{"compound": "potassium tetrahydridozincate", "space_group": "P2₁/m, No. 11", "method": "DD-r2SCANH with spin-orbit coupling", "difference between the lowest direct and fundamental band gaps (E_dir − Eg) in DD-r2SCANH [eV]": 0.14}